First-principles data

Formula; Space group; Case; Method; Remark; Result
Ti5Ir4Al; P4/mmm; -; DFT (r2SCAN); -; ΔHf -0.79 eV per atom
chalcopyrite As2CdSn; I-42d; +3% biaxial strain in (001), no Poisson relaxation; mBEEF; -; "E(ε) − E(0) 15.50 meV/atom; ⟨σ∥⟩ (tension positive) 2.970 GPa"
Ba2GeSe4; P21/m; +3% biaxial strain in the (100) plane; DFT (PBEsol); -; "hole effective mass (harmonic mean over directions) 0.413 m0; E(ε) − E(0) 7.009 meV/atom; ⟨σ∥⟩ (tension positive) 1.256 GPa"
GeSe2; I-42d; +0.8% biaxial strain in the (001) plane; LAK; -; "hole effective mass (harmonic mean over directions) 0.549 m0; E(ε) − E(0) 0.136 meV/atom; ⟨σ∥⟩ (tension positive) 0.152 GPa"
N5Ti3VW; R3m; -; DFT (r2SCAN); -; ΔHf -1.41 eV per atom
C6H5ClN2; P-1; -; PET-MAD-S 1.6+D3(BJ) (machine-learned potential); -; ΔHf -0.07 eV per atom
ScTi2AlO6; R3; -; DFT (r2SCAN); -; ΔHf -3.32 eV per atom
HfNV2; P4/nmm; -; hybrid DFT (HSE06); without LO-TO splitting; top zone-centre optical mode 534 cm-1